Calculated properties

With rev-vdW-DF2, we obtain for CH2CHCCH on the (110) surface of molybdenum a ΔE_ZPE upon adsorption of -0.01 eV, an adsorbate net charge from Bader charge analysis of -1.53 e, a ΔΦ (after minus before adsorption) at one adsorbate per 1.12 nm² of -0.46 eV and a highest adsorbate normal-mode frequency (harmonic approximation) of 3046 cm^-1.
Calculations on CH3C(CH2)CH3 on the (10-11) surface of ruthenium with rev-vdW-DF2 yield a ΔE_ZPE upon adsorption of -0.06 eV, an adsorbate net charge from Bader charge analysis of -0.29 e, a ΔΦ (after minus before adsorption) at one adsorbate per 0.93 nm² of -0.76 eV and a highest adsorbate normal-mode frequency (harmonic approximation) of 3010 cm^-1.